First-principles data

At the r2SCAN + T-matrix level, Ca_C in zinc-blende silicon carbide (charge state +3, 1 unpaired electron, off-center Ca) (remark: not checked against measurements; the defect's scattering is probably a little low; a weak resonance can come from the cell's size; leaves out scattering by the defect's spin or reorientation) shows a phonon-scattering resonance frequency f_res of 3.5 THz.

At the PBEsol (partly with r2SCAN force constants) + T-matrix level, Fe_Si in diamond cubic silicon (Fd-3m) (charge state -1, 1 unpaired electron) (remark: not checked against measurements; leaves out scattering by the defect's spin or reorientation; rough, as its electronic state depends on the k-points) shows a phonon-scattering resonance frequency f_res of 1.6 THz.

At the PBEsol (partly with r2SCAN force constants) + T-matrix level, Bi_Mg in cubic magnesium oxide (MgO) (Fm-3m) (in the q = +1 charge state) (remark: not checked against measurements; the defect's scattering is probably a little low; a weak resonance can come from the cell's size) shows a phonon-scattering resonance frequency f_res of 3.1 THz.

At the PBEsol (partly with r2SCAN force constants) + T-matrix level, Sn on P's site in zinc-blende InP (F-43m) (charge -1) (remark: not checked against measurements; the defect's scattering is probably a little low; a weak resonance can come from the cell's size) shows a phonon-scattering resonance frequency f_res of 1.3 THz.

At the HSE06 (partly with r2SCAN force constants) + T-matrix level, Ru_Al in wurtzite aluminum nitride (P63mc) (in the q = +1 charge state) (remark: not checked against measurements; the defect's scattering is probably a little low; a weak resonance can come from the cell's size; from a small supercell, whose images affect the defect strongly) shows a phonon-scattering resonance frequency f_res of 2.8 THz.

According to r2SCAN + T-matrix, interstitial As in bixbyite In2O3 (Ia-3) (charge +3) (remark: not checked against measurements; the defect's scattering is probably a little low; a weak resonance can come from the cell's size; rough, as an atom is too loosely held to be harmonic) has a phonon-scattering resonance frequency f_res of 0.83 THz.

According to r2SCAN + T-matrix, Mo on Sn's site in rutile SnO2 (P42/mnm) (charge +2) (remark: not checked against measurements; the defect's scattering is probably a little low; a weak resonance can come from the cell's size; the change in the bonds probably reaches beyond the atoms calculated) has a phonon-scattering resonance frequency f_res of 2.2 THz.

At the r2SCAN + T-matrix level, Ga_Al in alpha-alumina (neutral charge state) (remark: not checked against measurements) shows a phonon-scattering resonance frequency f_res of 5.8 THz.

At the PBEsol (partly with r2SCAN force constants) + T-matrix level, In_Al in cubic aluminum antimonide (AlSb) (F-43m) (neutral charge state) (remark: not checked against measurements) shows a phonon-scattering resonance frequency f_res of 1.3 THz.

According to HSE06 (partly with r2SCAN force constants) + T-matrix, S_O in wurtzite zinc oxide (neutral charge state) (remark: not checked against measurements) has a phonon-scattering resonance frequency f_res of 2.6 THz.

At the r2SCAN + T-matrix level, Mo_Ga in α-gallium nitride (q = +1, spin state 2S = 2) (remark: not checked against measurements; the defect's scattering is probably a little low; a weak resonance can come from the cell's size; leaves out scattering by the defect's spin or reorientation) shows a phonon-scattering resonance frequency f_res of 3.2 THz.

According to r2SCAN + T-matrix, Ge_Si in β-silicon nitride (P63/m) (neutral charge state) (remark: not checked against measurements; this method makes the pure crystal's conductivity far too high) has a phonon-scattering resonance frequency f_res of 5.4 THz.

According to PBEsol (partly with r2SCAN force constants) + T-matrix, Mg_C in cubic carbon (C) (Fd-3m) (in the q = -2 charge state) (remark: not checked against measurements; from a small supercell, whose images affect the defect strongly) has a phonon-scattering resonance frequency f_res of 9.2 THz.

At the HSE06 (partly with r2SCAN force constants) + T-matrix level, Fe_i in c-boron nitride (in the q = +2 charge state) (remark: not checked against measurements; the defect's scattering is probably a little low; a weak resonance can come from the cell's size; from a small supercell, whose images affect the defect strongly; rough, as a distortion around the defect is nearly unstable) shows a phonon-scattering resonance frequency f_res of 3.3 THz.

According to HSE06 (partly with r2SCAN force constants) + T-matrix, In_Ga in monoclinic gallium oxide (oct. Ga site, charge state 0) (remark: not checked against measurements) has a phonon-scattering resonance frequency f_res of 3.1 THz.

At the PBEsol (partly with r2SCAN force constants) + T-matrix level, interstitial Na in diamond-cubic Ge (Fd-3m) (charge +1) (remark: not checked against measurements; the host's gap nearly or wholly closes in this functional) shows a phonon-scattering resonance frequency f_res of 3.3 THz.